C10H4O4Pb in P-1, (100) surface, ending in PbO (out of PbCO3) over half a plane of H, C, O, CO2 (out of PbCO3) and 2 C | r2SCAN+rVV10 | outer atoms move out from slab middle (Pb) -0.10 Å | outer atoms move out from slab middle (O) -0.05 Å
C18H20CuN4O6 in P-1, (010) surface, ending in H over O (out of COH), N, H, C, CH (out of COH), CH, C and C, from the bulk band edges | r2SCAN+rVV10 | ionization potential 4.86 eV
Ba7CaIr2O12 in R32, (11-20) surface, ending in 2 Ba over 2 O, from the bulk band edges | DFT-r2SCAN (remark: The ionisation energy lies outside the usual range, so it may be wrong) | electron affinity 1.96 eV
cubic zirconium monoarsenide in Fm-3m, (110) slab, terminated by ZrAs over ZrAs | DFT-r2SCAN | work function 3.93 eV
orthorhombic AsBePSi in I212121, substitutional Nb impurity at the Si site | r2SCAN with HSE06 band edges | unpaired electrons (charge +1) 0.00 | unpaired electrons (charge 0) 1 | unpaired electrons (charge -1) 2
Ca9CdO10 in C2/m, O vacancy, site 8j at 0.25 0.1 0.25 | DFT-HSE06 (remark: further charges may be stable) | transition level above valence band (+2/+1) 2.27 eV | transition level below conduction band (+2/+1) 2.82 eV | transition level above valence band (+1/0) 2.94 eV | transition level below conduction band (+1/0) 2.15 eV
hexagonal rubidium magnesium fluoride, vacant F site, site 6h at 0.52 0.04 0.25 | DD-RSH-CAM (remark: further charges may be stable) | transition level above valence band (+1/0) 10.36 eV | transition level below conduction band (+1/0) 3.23 eV | transition level above valence band (0/-1) 11.91 eV | transition level below conduction band (0/-1) 1.69 eV
trigonal AuBaSr in P3m1 | r2SCAN+rVV10 | magnetisation 0.017 T | spin polarisation at Fermi level 16 %